Ta₅Mo(010) (Cmmm), 20.8 Å thick; N12; WF: 4.53 eV
Sc3Ru2Co (P4/mmm), (101) surface, 11.9 Å film; r2SCAN+rVV10; WF: 3.58 eV
Ta2BSe2 (R-3m), sheet, 2 layers; rVV10; WF: 5.30 eV
Y₂RhSi₂, film with its surfaces parallel to the (100) planes, ~13 Å thick, indexed on the ordered crystal's axes, outermost Y replaced by Sc; N12; WF: 3.47 eV
Ti₄VN₄(001) (I4/m), 8.4 Å thick; LDA; WF: 3.48 eV
Mg5Zr4 (I4/mmm), (100) surface, 9.8 Å film; rMS-RPBEl; WF: 3.13 eV
Ag₃Cd₂BiO₆(010) (C2/m), 10.1 Å thick; PBEsol (remark: doubtful); WF: 5.11 eV
YHfSb, film with its surfaces parallel to the (100) planes, ~8 Å thick, indexed on the ordered crystal's axes, outermost Y replaced by Sc; HSE06; WF: 3.96 eV
Ti₂WB₂, film with its surfaces parallel to the (100) planes, thickness ≈ 9 Å, indices referred to the ordered cell; r²SCAN; WF: 3.89 eV
Ag₃Cu(100) (P4/nmm), 8.5 Å thick; mBEEF (remark: doubtful); WF: 4.21 eV
YScAgCu(110) (F4̄3m), 7.2 Å thick; HSE12; WF: 3.29 eV
AgCrTe₂(112̄0) (R3̄m), 7.9 Å thick; PBEsol; WF: 4.81 eV